Relaxed structures from a DFT study of these cases:
- the Σ3 (111)[1-10] symmetric tilt grain boundary in fluorite CoSi2; pulled along its normal at 0 K with the lateral lattice held, 30-site bicrystal 3.8 Å across at its narrowest with boundaries 15 Å apart
- a perfect crystal of fluorite CoSi2; pulled normal to (111) at 0 K with the lateral lattice held and no shear, in its smallest cell

They can include metastable forms, forms that only their symmetry keeps from distorting, and reference structures, such as a clean host or a free molecule. Many lattices were held, and may come from another functional. Learned potentials proposed many of the starting structures, and made any amorphous part.

A periodic cell (1 Co and 2 Si atoms), relaxed in r2SCAN with the lattice held, which leaves a tensile stress of 21.2 GPa along z:
3
Lattice="-1.8788 -1.0847 3.4362 1.8788 -1.0847 3.4362 0 2.1694 3.4362" pbc="T T T"
Co 0 0 0
Si 0 0 2.43
Si 0 0 7.879

A periodic cell (1 Co and 2 Si atoms), relaxed in r2SCAN with the lattice held, which leaves a tensile stress of 24.9 GPa along z:
3
Lattice="-1.8788 -1.0847 3.5282 1.8788 -1.0847 3.5282 0 2.1694 3.5282" pbc="T T T"
Co 0 0 0
Si 0 0 2.469
Si 0 0 8.116

A periodic cell (1 Co and 2 Si atoms), relaxed in r2SCAN with the lattice held, which leaves a tensile stress of 28.9 GPa along z:
3
Lattice="-1.8788 -1.0847 3.6202 1.8788 -1.0847 3.6202 0 2.1694 3.6202" pbc="T T T"
Co 0 0 0
Si 0 0 2.518
Si 0 0 8.343

A periodic cell (1 Co and 2 Si atoms), relaxed in r2SCAN with the lattice held, which leaves a tensile stress of 32.3 GPa along z:
3
Lattice="-1.8788 -1.0847 3.7123 1.8788 -1.0847 3.7123 0 2.1694 3.7123" pbc="T T T"
Co 0 0 0
Si 0 0 2.568
Si 0 0 8.569

A periodic cell (1 Co and 2 Si atoms), relaxed in r2SCAN with the lattice held, which leaves a tensile stress of 34.9 GPa along z:
3
Lattice="-1.8788 -1.0847 3.8043 1.8788 -1.0847 3.8043 0 2.1694 3.8043" pbc="T T T"
Co 0 0 0
Si 0 0 2.618
Si 0 0 8.795

A periodic cell (1 Co and 2 Si atoms), relaxed in r2SCAN with the lattice held, which leaves a tensile stress of 36.9 GPa along z:
3
Lattice="-1.8788 -1.0847 3.8964 1.8788 -1.0847 3.8964 0 2.1694 3.8964" pbc="T T T"
Co 0 0 0
Si 0 0 2.669
Si 0 0 9.02

A periodic cell (1 Co and 2 Si atoms), relaxed in r2SCAN with the lattice held, which leaves a tensile stress of 38.2 GPa along z:
3
Lattice="-1.8788 -1.0847 3.9884 1.8788 -1.0847 3.9884 0 2.1694 3.9884" pbc="T T T"
Co 0 0 0
Si 0 0 2.721
Si 0 0 9.245

A periodic cell (1 Co and 2 Si atoms), relaxed in r2SCAN with the lattice held, which leaves a tensile stress of 39.2 GPa along z:
3
Lattice="-1.8788 -1.0847 4.0805 1.8788 -1.0847 4.0805 0 2.1694 4.0805" pbc="T T T"
Co 0 0 0
Si 0 0 2.774
Si 0 0 9.467

A periodic cell (1 Co and 2 Si atoms), relaxed in r2SCAN with the lattice held, which leaves a tensile stress of 39.7 GPa along z:
3
Lattice="-1.8788 -1.0847 4.1725 1.8788 -1.0847 4.1725 0 2.1694 4.1725" pbc="T T T"
Co 0 0 0
Si 0 0 2.826
Si 0 0 9.691

A periodic cell (1 Co and 2 Si atoms), relaxed in r2SCAN with the lattice held, which leaves a tensile stress of 39.8 GPa along z:
3
Lattice="-1.8788 -1.0847 4.2645 1.8788 -1.0847 4.2645 0 2.1694 4.2645" pbc="T T T"
Co 0 0 0
Si 0 0 2.86
Si 0 0 9.933

A periodic cell (1 Co and 2 Si atoms), relaxed in r2SCAN with the lattice held, which leaves a tensile stress of 39.4 GPa along z:
3
Lattice="-1.8788 -1.0847 4.3566 1.8788 -1.0847 4.3566 0 2.1694 4.3566" pbc="T T T"
Co 0 0 0
Si 0 0 2.88
Si 0 0 10.19

A periodic cell (1 Co and 2 Si atoms), relaxed in r2SCAN with the lattice held, which leaves a tensile stress of 38.7 GPa along z:
3
Lattice="-1.8788 -1.0847 4.4486 1.8788 -1.0847 4.4486 0 2.1694 4.4486" pbc="T T T"
Co 0 0 0
Si 0 0 2.908
Si 0 0 10.437

A periodic cell (1 Co and 2 Si atoms), relaxed in r2SCAN with the lattice held, which leaves a tensile stress of 39.6 GPa along z:
3
Lattice="-1.8788 -1.0847 4.3106 1.8788 -1.0847 4.3106 0 2.1694 4.3106" pbc="T T T"
Co 0 0 0
Si 0 0 2.862
Si 0 0 10.07

A periodic cell (1 Co and 2 Si atoms), relaxed in r2SCAN with the lattice held, which leaves a tensile stress of 39.7 GPa along z:
3
Lattice="-1.8788 -1.0847 4.2875 1.8788 -1.0847 4.2875 0 2.1694 4.2875" pbc="T T T"
Co 0 0 0
Si 0 0 2.866
Si 0 0 9.997

A periodic cell (1 Co and 2 Si atoms), relaxed in PBEsol with the lattice held, which leaves a tensile stress of 0.3 GPa along z:
3
Lattice="-1.8786 -1.0846 3.0677 1.8786 -1.0846 3.0677 0 2.1692 3.0677" pbc="T T T"
Co 0 0 0
Si 0 0 2.303
Si 0 0 6.9

A periodic cell (1 Co and 2 Si atoms), relaxed in PBEsol with the lattice held, which leaves a tensile stress of 8.8 GPa along z:
3
Lattice="-1.8786 -1.0846 3.1597 1.8786 -1.0846 3.1597 0 2.1692 3.1597" pbc="T T T"
Co 0 0 0
Si 0 0 2.343
Si 0 0 7.136

A periodic cell (1 Co and 2 Si atoms), relaxed in PBEsol with the lattice held, which leaves a tensile stress of 15.4 GPa along z:
3
Lattice="-1.8786 -1.0846 3.2518 1.8786 -1.0846 3.2518 0 2.1692 3.2518" pbc="T T T"
Co 0 0 0
Si 0 0 2.383
Si 0 0 7.372

A periodic cell (1 Co and 2 Si atoms), relaxed in PBEsol with the lattice held, which leaves a tensile stress of 18.9 GPa along z:
3
Lattice="-1.8786 -1.0846 3.3438 1.8786 -1.0846 3.3438 0 2.1692 3.3438" pbc="T T T"
Co 0 0 0
Si 0 0 2.415
Si 0 0 7.616

A periodic cell (1 Co and 2 Si atoms), relaxed in PBEsol with the lattice held, which leaves a tensile stress of 21.7 GPa along z:
3
Lattice="-1.8786 -1.0846 3.4358 1.8786 -1.0846 3.4358 0 2.1692 3.4358" pbc="T T T"
Co 0 0 0
Si 0 0 2.451
Si 0 0 7.856

A periodic cell (1 Co and 2 Si atoms), relaxed in PBEsol with the lattice held, which leaves a tensile stress of 25.1 GPa along z:
3
Lattice="-1.8786 -1.0846 3.5279 1.8786 -1.0846 3.5279 0 2.1692 3.5279" pbc="T T T"
Co 0 0 0
Si 0 0 2.495
Si 0 0 8.088

A periodic cell (1 Co and 2 Si atoms), relaxed in PBEsol with the lattice held, which leaves a tensile stress of 28.9 GPa along z:
3
Lattice="-1.8786 -1.0846 3.6199 1.8786 -1.0846 3.6199 0 2.1692 3.6199" pbc="T T T"
Co 0 0 0
Si 0 0 2.555
Si 0 0 8.305

A periodic cell (1 Co and 2 Si atoms), relaxed in PBEsol with the lattice held, which leaves a tensile stress of 31.8 GPa along z:
3
Lattice="-1.8786 -1.0846 3.7119 1.8786 -1.0846 3.7119 0 2.1692 3.7119" pbc="T T T"
Co 0 0 0
Si 0 0 2.621
Si 0 0 8.515

A periodic cell (1 Co and 2 Si atoms), relaxed in PBEsol with the lattice held, which leaves a tensile stress of 33.6 GPa along z:
3
Lattice="-1.8786 -1.0846 3.8039 1.8786 -1.0846 3.8039 0 2.1692 3.8039" pbc="T T T"
Co 0 0 0
Si 0 0 2.703
Si 0 0 8.709

A periodic cell (1 Co and 2 Si atoms), relaxed in PBEsol with the lattice held, which leaves a tensile stress of 33.4 GPa along z:
3
Lattice="-1.8786 -1.0846 3.896 1.8786 -1.0846 3.896 0 2.1692 3.896" pbc="T T T"
Co 0 0 0
Si 0 0 2.826
Si 0 0 8.862
